Simulation summary

## PtPd3 (P-6m2)
EAM (force field) results
energy relative to the Pm-3m structure: -38.03 meV/atom

## AuPd₃ (Pmm2, no. 25)
DFT-HSE06 results
remark: doubtful: it includes the strain energy of another functional's geometry
energy relative to the Pm-3m structure: 43.98 meV/atom